Compound	Space group	Functional	Density [g cm⁻³]	E_compound − E_competing phases [meV/atom]	Energy of cohesion [eV/atom]
Ga4GeSb2Te	No. 121	r2SCAN+rVV10	5.48	5	3.23